{"compound": "amorphous InGaZnO4 cooled from the melt at 3 K/ps", "system": "O atom (neighbours Ga at 1.81 Å (which has 4 O), Zn at 1.98 Å (4 O), In at 2.10 Å (5 O); 3.25 Å from the defect) at an O vacancy (charge +1; the missing O was bonded to 2 In and 1 Ga; nearest metals Ga at 1.7 Å, In at 1.9 Å, In at 2.4 Å, Zn at 3.2 Å and Zn at 3.3 Å)", "method": "LAK on r2SCAN geometries", "remark": "not checked against measurements; a learned potential made the glass; this form is never the stable one in HSE06", "isotropic ¹⁷O hyperfine coupling [MHz]": -41.5, "principal ¹⁷O hyperfine value (smallest in size) [MHz]": -30.5, "principal ¹⁷O hyperfine value (middle in size) [MHz]": -30.6, "principal ¹⁷O hyperfine value (largest in size) [MHz]": -63.4}
{"compound": "2-atom Mo cluster on the bare α-MoO3(010) surface", "system": "lowest-energy 3D or upright configuration", "method": "r2SCAN+rVV10", "remark": "an atom lies within the surface", "shortest Mo-Mo distance within the cluster [Å]": 2.28, "shortest distance to a surface O atom [Å]": 1.91, "net Bader charge on the cluster [e]": 2.58, "net Hirshfeld spin moment on the cluster [μB]": 0.0, "adhesion energy against the free cluster frozen in this shape (positive if bound) [eV]": 7.57}
{"compound": "the gas-phase dissociative ionization e⁻ + MoCpMe(CO)3 → MoMe(CO)3⁺ + Cp + 2 e⁻", "method": "r2SCAN-D4//ωB97X-D3(BJ)", "remark": "not checked against measurements", "thermochemical threshold energy at 0 K [eV]": 11.31}
{"compound": "perovskite-type SrTiO3/CaZrO3 superlattice with (111) interfaces", "system": "1 and 1 cation planes in turn, stress-free, space group Pc, pseudocubic axes a ≤ b ≤ c", "method": "PBEsol on r2SCAN+rVV10 geometries", "remark": "not checked against measurements", "mean Born effective charge of O along a [e]": -2.95, "mean Born effective charge of O along b [e]": -2.96, "mean Born effective charge of O along c [e]": -2.96}
{"compound": "4H-SiC(0001) with bilayer-height steps and H termination away from the reaction site", "system": "reaction SiCl4(g) → SiCl3* + Cl* (dissociative adsorption) at two neighbouring atoms of a step's edge (bare C and bare C), A = 2.62 nm² per surface cell", "method": "r2SCAN+rVV10", "remark": "not checked against measurements", "adsorption energy before reaction (negative if bound) [eV]": -0.35, "reaction energy (from the separated reactants to the product) [eV]": -1.05}
{"compound": "gaseous NbBr5", "system": "10 Pa in N2 diluent (100 Pa)", "method": "unimolecular rate theory on ωB97M(2)//PBE0-D3(BJ)", "remark": "the same calculation in ωB97M-V missed its lab check on main-group rates", "log10 of an upper bound on the total one-step unimolecular decomposition rate in s⁻¹ (100 °C)": -12.6, "log10 of an upper bound on the total one-step unimolecular decomposition rate in s⁻¹ (200 °C)": -6.5, "log10 of an upper bound on the total one-step unimolecular decomposition rate in s⁻¹ (300 °C)": -2.8, "log10 of an upper bound on the total one-step unimolecular decomposition rate in s⁻¹ (400 °C)": -0.4, "temperature at which an upper bound on the total one-step unimolecular decomposition rate reaches 0.01 s⁻¹ [°C]": 330}
{"compound": "2H-S2W", "space_group": "P63/mmc", "system": "Y atom occupying a W lattice site (Y_W)", "method": "DD-RSH-CAM", "remark": "this method missed its lab check", "highest stable charge [e]": 0.00}
{"compound": "CCCHCHCC adsorbed on Mo(110)", "method": "optB88-vdW//rev-vdW-DF2", "remark": "the same calculation in rev-vdW-DF2 missed its lab check", "formation energy (against CH4(g) and H2(g)) [eV]": 5.04}
{"compound": "bilayer of a-Al2O3 on top of a-Si3N4", "system": "Al atom (bonded to 3 O at 1.82 to 1.98 Å and 2 N at 1.82 to 2.10 Å; 0.5 Å into the amorphous Si3N4 from the interface) in a stack", "method": "r2SCAN ΔSCF on HSE06 geometries", "remark": "atoms' shifts narrowly missed their lab check; one small model of the interface; the frozen core made Al's shifts 12% off in test molecules; the band offset between the layers probably has the wrong sign", "core-level Al 2p binding-energy shift (relative to the mean line inside the amorphous Al2O3) [eV]": -0.15}
{"compound": "an O vacancy near the interface of HfO2 on Si(001)", "system": "2.6 Å into the amorphous HfO2 from interface 2, the lower (001) face of Si against HfO2, at a site bonded to 3 Hf, Fermi level at the VBM of Si, against O2 molecules", "method": "HSE06", "remark": "one site in one model; not checked against measurements", "formation energy (charge +1) [eV]": 4.60, "formation energy (charge 0) [eV]": 6.19}
{"compound": "AlPt", "space_group": "P213", "system": "free-standing 0.48 nm diameter [100] nanowire, wire stoichiometry Al3Pt3, 6 atoms in the 1D unit cell", "method": "r2SCAN", "remark": "partly reconstructed from the ideal cut", "density of states at the Fermi level [states/(eV atom)]": 0.357}
{"compound": "one Y atom on free-standing monolayer h-BN with a four-atom hole (one N and its three neighbours) whose 6 rim atoms are replaced by O", "method": "r2SCAN+rVV10", "remark": "not checked against measurements; leaving the opening costs more", "barrier to pass through the sheet from where it lands [eV]": 0.21}
{"compound": "FE o-phase HfO2 (Pca2_1) containing substitutional Y (12.5% of cations, filling adjacent bc cation planes in turn) and compensating O vacancies (3.12% of O sites)", "system": "stress-free Hf28Y4O62 supercell, uniform ferroelectric switching through the tetragonal phase", "method": "r2SCAN+rVV10", "remark": "not checked against measurements; the tetragonal structure is distorted; the reversed state isn't stable", "barrier to reach the tetragonal phase [meV per formula unit]": 41.5}
{"compound": "beta-N4Si3", "space_group": "P63/m", "system": "Ta interstitial (Ta_i), charge -2, spin 1/2, about C1 symmetry, nucleus: Si with 4 N at 1.71 to 1.75 Å, 3.46 Å from the atom with the most spin, mean of 2 alike", "method": "r2SCAN on HSE06 geometries", "remark": "a lower, rearranged state exists; the isotropic part lacks core polarization", "isotropic ²⁹Si hyperfine coupling a [MHz]": -10.5, "axial ²⁹Si hyperfine coupling b (A∥ = a + 2b) [MHz]": -0.46}
{"compound": "interstitial B in amorphous Ti37Al27C36", "system": "seeded in the largest open-volume sites and relaxed, site-averaged", "method": "r2SCAN", "remark": "a learned potential made the glass", "magnetic moment of B (at rest) [μB]": 0.0, "distance from B to its nearest atom (at rest) [Å]": 1.67}
{"compound": "isolated system of one neutral aluminum atom and one neutral chlorine atom", "system": "lowest electronic state found, head-on collision, vs. center-of-mass energy", "method": "scalar-relativistic MP2", "remark": "not checked against measurements", "distance of closest approach (at 1000 eV) [Å]": 0.4132, "distance of closest approach (at 3000 eV) [Å]": 0.2491}
{"compound": "tetragonal (P42/nmc) HfO2 with Sc on 6.25% of the cation sites and F on 3.12% of the anion sites", "system": "stress-free, one quasi-random Hf30Sc2O62F2 cell", "method": "LDA", "remark": "the same calculation in r2SCAN+rVV10 missed its lab check", "mean static permittivity (at fixed strain)": 63.1, "lowest principal static permittivity (at fixed strain)": 18.7, "middle principal static permittivity (at fixed strain)": 72.8, "highest principal static permittivity (at fixed strain)": 97.9}
{"compound": "trigonal LiNbO3", "system": "B atom occupying a Li lattice site (B_Li)", "method": "r2SCAN with HSE06 band edges + a polaron self-interaction correction", "remark": "such peaks were too low in GaN", "emission peak if radiative (hole capture at charge +1) [eV]": 3.38}
{"compound": "(101) surface of α-cristobalite SiO2 with a single-silanol density of 4.9 nm⁻²", "system": "C atom (in C7H15N2, which has no bond to the surface; bonded to N and 2 C; one of 2 alike) of reacted N,N'-dimethyl-2,4-pentanediimine (enamine) (turned into C7H15N2 (with H from the slab, with no bond to the surface)), adsorbate coverage of 0.61 per nm²", "method": "r2SCAN+rVV10", "remark": "other products may be lower", "bond length C-N [Å]": 1.33, "shortest bond length C-C [Å]": 1.39, "longest bond length C-C [Å]": 1.49, "height above the adsorbate-free surface's top heavy atom [Å]": 1.8}
{"compound": "CH2CC on Si-terminated NbSi2(10-12)", "method": "r2SCAN+rVV10//rev-vdW-DF2", "remark": "the same calculation in rev-vdW-DF2 missed its lab check", "formation energy (against CH4(g) and H2(g)) [eV]": 3.68}
{"compound": "amorphous silicon oxycarbide with 9% C and no H (modelled as Si42C10O64)", "system": "reaction Si-O + H2O → Si-OH + H-O of one molecule with one Si-O bond, mean over 3 typical bonds", "method": "PBE0-D3(BJ) on r2SCAN+rVV10 geometries", "remark": "barely checked against measurements; the glass is a bond-switching model; probably about 0.2 eV too low, to judge by coupled cluster on molecules; at some sites the attacked bond doesn't fully break; at some sites it includes the molecule's move from another atom, where it may react more easily", "activation barrier (from the molecule's lowest state beside the bond) [eV]": 1.56}
{"compound": "aqueous conversion of [Ti(C2H7O7P2)(OH)(H2O)3]²⁺ (octahedral, singlet, ligand bound by 2 phosphoryl O, protonated at alcohol O and phosphoryl O ×3) to [Ti(C2H8O7P2)(OH)2(H2O)3]²⁺ (octahedral, singlet, ligand bound by 1 phosphoryl O, protonated at alcohol O and phosphoryl O ×4)", "system": "balanced by liquid water; ligand, in any protonation state: 1-hydroxyethane-1,1-diphosphonate", "method": "LC-ωPBE-D3(BJ)/SMD//B3LYP-D4 with no outer waters", "remark": "not checked against measurements", "standard Gibbs energy change at 25 °C [kJ/mol]": 26.0}
{"compound": "diamond cubic Si", "space_group": "Fd-3m", "system": "N on Si's site next to Sb on Si's site, charge 0, C3v symmetry, local vibrational mode: the only one, 2-fold degenerate", "method": "RPBE at r2SCAN's lattice", "harmonic wavenumber (64-site cell, one k-point) [cm-1]": 669}
{"compound": "NTa", "space_group": "Fm-3m", "system": "randomly placed Al atoms on Ta sites, defect-to-lattice-site ratio 5.8:100, corresponding to 12% of the tantalum positions", "method": "r2SCAN on PBEsol geometries", "remark": "the perfect host distorts too", "rough share of the projected density of states at the Fermi level (on Ta) [%]": 86, "rough share of the projected density of states at the Fermi level (on N) [%]": 13, "rough share of the projected density of states at the Fermi level (on Al) [%]": 0.0}